crystal; space group; case; method; remark; result
CO2 on clean Si0.5Ge0.5(100), p(2×2) reconstruction with asymmetric (buckled) dimers; -; non-dissociative adsorption, θ = 0.82 nm⁻²; r2SCAN+rVV10; one random arrangement of the alloy; "net Bader charge on the adsorbate -1.11 e; vacuum level shift on adsorption 0.59 eV"
(001) silicon with HfO2 over an interlayer of SiO2; -; "O atom (bonded to 2 Si at 1.64 to 1.68 Å and 1 Hf at 2.54 Å; 0.9 Å into the amorphous SiO2 from the SiO2/HfO2 interface nearest the channel's lower face) in a stack"; r2SCAN ΔSCF on HSE06 geometries; "atoms' shifts narrowly missed their lab check; one small model of the interface"; core-level O 1s binding-energy shift (relative to the mean line inside the amorphous SiO2 on the channel's upper face) 0.69 eV
first intermediate in the aqueous cleavage of the Ge-Ge bond of GeH3-GeH3 (a cluster model of germanium) by F⁻; -; "3 further explicit waters, etchant at 1 mol/L, direct path with no adduct; at this point: with the bond broken and a new group on the center"; B3LYP-D4/C-PCM; -; "Ge-Ge distance (bond to the leaving group) 3.572 Å; Ge-F distance (new bond) 1.869 Å; angle between the new bond and the bond to the leaving group 163 degrees"
overlayer of H atoms on the mixed Si/Ti termination of C54-type TiSi2(131) (axes chosen so that a < b < c); -; simulation cell of 1.11 nm² in the surface plane; r2SCAN+rVV10//rev-vdW-DF2; not checked against measurements; mean formation energy per adsorbate (16.3 per nm², against H2(g)) -0.22 eV
monoclinic (P21/c) ZrO2 with La on 12.5% of the cation sites and Nb on 12.5% of the cation sites; -; stress-free, one quasi-random Zr24La4Nb4O64 cell; PBEsol; not checked against measurements; mean optical permittivity 5.49
gas-phase ion-pair dissociation e⁻ + GeFI → GeF⁺ + I⁻ + e⁻; -; -; ωB97M-V//ωB97X-D3(BJ); not checked against measurements; thermochemical threshold energy at 0 K 7.27 eV
OH-terminated amorphous InGaZnO4 (6.9 OH nm⁻²); -; "surface In atom (bonded to 4 O, and to O of the adsorbate; 1.4 Å below the adsorbate-free surface's top heavy atom) beside reacted CO2 (turned into CHO3 (with OH from the slab, on In and Zn)), adsorption density 0.86 nm⁻²"; HSE06 ΔSCF on r2SCAN+rVV10 geometries; "its lab check passed, but had no case like this; one small patch, and a learned potential made the glass; the surface is metastable, as it has a lower form; its calibration, in a metal, may not carry over; other products may be lower"; core-level In 3d5/2 binding energy (from the vacuum level of the adsorbate-free surface, calibrated to one measured line) 449.94 eV
ruthenium monoaluminide (RuAl); #221; vanadium at the Al position; r2SCAN + defect scattering theory; not checked against measurements; residual resistivity in the dilute limit 3.87 μΩ cm per at.%
amorphous indium gallium zinc oxide with an atomic ratio of In:Ga:Zn = 1:3:2; -; "Zn atom (neighbours O at 1.90, 1.91, 2.05 and 2.11 Å; nearest metal Ga at 2.69 Å; 1.44 Å from the defect) at an O vacancy (charge +1; the missing O was bonded to 2 Ga and 2 Zn; nearest metals Zn at 1.4 Å, Ga at 1.8 Å, Zn at 2.3 Å, Ga at 2.3 Å and Ga at 3.4 Å)"; r2SCAN; "a learned potential made the glass; this form is never the stable one in HSE06"; "net s spin on the atom (in its PAW sphere) 0.012 electrons; net p spin on the atom (in its PAW sphere) 0.023 electrons; net d spin on the atom (in its PAW sphere) 0.031 electrons"
TiRhSi (titanium rhodium silicide); #62; crystal structure from r2SCAN, cell edges b, a, c in order of increasing length; r2SCAN; -; "ballistic conductance per area (across the (001) plane) 0.528 ×10¹⁵ S/m²; ballistic conductance per area (across the (100) plane) 0.405 ×10¹⁵ S/m²; ballistic conductance per area (across the (010) plane) 0.513 ×10¹⁵ S/m²; ballistic conductance per area (across the (110) plane) 0.476 ×10¹⁵ S/m²; ballistic conductance per area (across the (101) plane) 0.482 ×10¹⁵ S/m²; ballistic conductance per area (across the (011) plane) 0.522 ×10¹⁵ S/m²"
oxygen vacancy (V_O) close to the interface between amorphous HfO2 and amorphous SiO2; -; 0.8 Å into the amorphous SiO2 from interface 1, total charge 0, reaction: the O vacancy + H2 → 2 H on its cations; RPBE + transition-state theory with a kT/h prefactor; "one path at one site in one model; the bonds that change differ from those named; may include a change elsewhere in the stack; not checked against measurements"; "log10 of the zero-point-corrected forward rate per second (at 125 °C) -22.3; log10 of the zero-point-corrected forward rate per second (at 400 °C) -7.7; log10 of the zero-point-corrected reverse rate per second (at 125 °C) -11.1; log10 of the zero-point-corrected reverse rate per second (at 400 °C) -1.1"
Al2O3 (amorphous); -; one Ne atom, transition state at the bottleneck of one cell, ring of 5 Al and 5 O atoms, centered 1.81 Å from the nearest atom of the unperturbed glass, shortest Ne–Al distance 2.17 Å; r2SCAN+rVV10; "a learned potential made the glass; bonds of the glass change"; "harmonic wavenumber of the guest with the glass held still (highest mode) 450 cm-1; harmonic wavenumber of the guest with the glass held still (2nd highest mode) 350 cm-1"
tellurium-I; -; Cu interstitial (Cu_i); r2SCAN+rVV10 with HSE06 band edges + a hydrogenic model with r2SCAN's band mass; "an unsure finite-size correction; a lower state may be missing; spin-orbit coupling matters here, and is left out; less sure for a partly filled d or f shell; this method missed its lab check"; "transition level above valence band (+1/0) 0.61 eV; transition level below conduction band (+1/0) 0.00 eV"
bare Si(100), with buckled dimers (p(2×2)) versus dried amorphous SiO2, with strained, exposed Si and 1.4 free OH per nm²; -; initial uptake of BCl3 with no inhibitor, at 10 Pa precursor; transition-state theory on r2SCAN+rVV10 (no better than guessing on published processes); "this method missed its lab check on sticking probabilities; first steps on ideal surfaces, not a film's selectivity; one patch of a glass that a learned potential made; the slab has a lower form; this approach missed its lab check on selectivity; uptake on bare Si may be too high"; log10 of the uptake rate on bare Si over that on dried SiO2 (400 °C) 2.8
tantalum dihydride (TaH2); #225; r²SCAN geometry; HSE06; -; product ρλ of resistivity and mean free path (constant mean free path) 7.46 ×10⁻¹⁶ Ω m²
reaction Ru(CH2CHCHCH2)(PhEt)* → Ru(CH2CHCHCH2)* + PhEt* on Ru(10-15); -; PhEt: ethylbenzene; rev-vdW-DF2; this method puts whole depositions too far uphill; reaction energy (each species adsorbed separately) -1.60 eV
amorphous indium gallium oxide with an atomic In:Ga ratio of 1:5; -; "In atom (bonded to 5 O; 3.45 Å from the defect) at an O vacancy holding two H (charge 0; as two H on metals; the missing O was bonded to 1 In and 3 Ga; nearest metals Ga at 2.1 Å, Ga at 2.1 Å, In at 2.3 Å, Ga at 2.8 Å and In at 3.5 Å)"; r2SCAN; "not checked against measurements; a learned potential made the glass; with the core hole its sign may differ"; "initial-state In 1s binding-energy shift (relative to its element's mean in the defect-free film) -0.32 eV; initial-state In 1s binding-energy shift (relative to the same atom without the defect) -0.05 eV"
elemental silicon (Si); #227; brittle cleavage on a (111) plane containing an interstitial copper layer, 1.95 Cu atoms/nm² (1 per 4 primitive surface cells), charge-neutral supercell, cleaved between atomic layers 2.36 Å apart; PBEsol on rescaled r2SCAN geometries; "not checked against measurements; may be of another magnetic state"; "change in the rigid work of separation per Cu atom (from the pure crystal's) -0.78 eV; peak traction (in rigid separation, estimated at r2SCAN's peak opening) 19.8 GPa; relative change in the peak traction (from the pure crystal's, estimated at r2SCAN's peak opening) -7.2 %"
amorphous indium gallium zinc oxide with an atomic ratio of In:Ga:Zn = 2:1:1; -; "O atom (bonded to 3 In; to 4 In without the defect; 2.98 Å from the defect) at an O vacancy (charge +2; the missing O was bonded to 3 In and 1 Zn; nearest metals Zn at 2.1 Å, In at 2.2 Å, In at 2.8 Å, In at 2.9 Å and Ga at 3.1 Å)"; r2SCAN; "not checked against measurements; a learned potential made the glass; includes a lasting rearrangement of the glass; without the cell's charged background, about 0.2 eV higher per unit of positive charge; with the core hole its sign may differ"; "initial-state O 1s binding-energy shift (relative to its element's mean in the defect-free film) -0.13 eV; initial-state O 1s binding-energy shift (relative to the same atom without the defect) -0.16 eV"
alpha-quartz silicon(IV) oxide; -; Ir at the Si position (Ir_Si); DD-RSH-CAM; "spin-orbit coupling matters here, and is left out; less sure for a partly filled d or f shell; the host's gap may be too wide"; "transition level above valence band (+1/0) 3.90 eV; transition level below conduction band (+1/0) 7.02 eV; transition level above valence band (0/-1) 6.04 eV; transition level below conduction band (0/-1) 4.88 eV; transition level above valence band (-1/-2) 8.70 eV; transition level below conduction band (-1/-2) 2.22 eV"
V_O near the SiO2/4H-SiC interface, polar (0001) and (000-1) faces; -; a-SiO2/4H-SiC(000-1) C-face, interface 2, 1.7 Å into the a-SiO2, site bonded to 2 Si; HSE06; "one site in one model; this method missed its lab check; includes rebonding"; mass-weighted displacement ΔQ between the charge states (0/-1) 12.2 amu^½ Å
C2H2 adsorbed at the hydroxylated (001) surface of anatase TiO2, with a terminal OH density of 4.7 nm⁻²; -; non-dissociative adsorption, θ = 0.78 nm⁻²; r2SCAN+rVV10; the real surface's reconstruction is left out; "shortest nonbonded distance from adsorbate C to surface H 2.20 Å; largest change in C-H bond length on adsorption 0.007 Å; largest change in C-C bond length on adsorption 0.003 Å"
bare monoclinic HfO2(-111); -; reaction SiMe3(NMe2) → SiMe3* + NMe2* (dissociative adsorption), 1.31 nm² cell; r2SCAN+rVV10; -; "length of the new Si-O bond in the product 1.67 Å; length of the new N-Hf bond in the product 2.16 Å"
an isolated pair of neutral P and Nb atoms; -; lowest electronic state found, relative to the separate atoms; scalar-relativistic r2SCAN; not checked against measurements; "interaction energy (1.8 Å apart) -1.539 eV; interaction energy (2 Å apart) -3.532 eV"